Q: What does r²SCAN give for one Cl atom captured by the Ni monovacancy in Ni3Al [Pm-3m] (4 Ni and 4 Al around the chlorine atom) (remark: run without spin, though r2SCAN would give the crystal moments)?
A: The minimum Cl-Ni distance is 2.18 angstrom, the minimum Cl-Al distance is 2.71 angstrom and the Cl offset from the closest perfect-lattice Ni position (a vacancy) is 0.62 angstrom.